Simulation summary

crystal, symmetry, case, functional, remark, formation energy [eV]
TiNb2Ru4Al, "R-3m, No. 166", "neutral C interstitial, 32 atoms per supercell, pure elements as reference", PBEsol, -, 0.61
Ti4CrCN4, "C2/m, No. 12", "neutral Ti-site vacancy (next to 1 C and 5 N), 30 atoms per supercell, pure elements as reference", r2SCAN, not the ground state, 3.87
HfCoAl2, "P4/mmm, No. 123", "neutral Co self-interstitial, 32 atoms per supercell, pure elements as reference", r2SCAN, -, 2.66
Hf4GaSnN2, "P-6m2, No. 187", "neutral Hf-on-Ga antisite defect, 32 atoms per supercell, pure elements as reference", mBEEF, doubtful: it includes the strain energy of another functional's geometry, 1.30
La6CO5, "C2/m, No. 12", "neutral O self-interstitial, 36 atoms per supercell, pure elements as reference", r²SCAN+rVV10, doubtful: it includes the strain energy of another functional's geometry, -4.26
HfTa2Nb3N6, "P-6m2, No. 187", "neutral Hf-on-Ta antisite defect, 48 atoms per supercell, pure elements as reference", PET-MAD-S 1.6 (machine-learned potential), -, -1.26
Hf3ZrS4Se4, "P2/m, No. 10", "neutral Hf-site vacancy (site 2 of 3), 24 atoms per supercell, pure elements as reference", r²SCAN+rVV10, doubtful: it includes the strain energy of another functional's geometry, 7.29
Ba2CuZnO4, "P4/mmm, No. 123", "neutral O-site vacancy (5-fold site), 32 atoms per supercell, pure elements as reference", PBEsol, -, 3.48
Hf3FePt12, "P4/mmm, No. 123", "neutral Hf-site vacancy (site 2 of 2), 32 atoms per supercell, pure elements as reference", PBEsol, -, 5.27
SrPdTe, "P6_3/mmc, No. 194", "neutral Pd-on-Te antisite defect, 24 atoms per supercell, pure elements as reference", PBEsol, -, 2.56
Nb2MoGa2, "P4/mbm, No. 127", "neutral H interstitial, 30 atoms per supercell, pure elements as reference", r2SCAN, -, -0.35
BaZnS2O8, "P-3, No. 147", "neutral S self-interstitial, 36 atoms per supercell, pure elements as reference", PBEsol, -, 3.24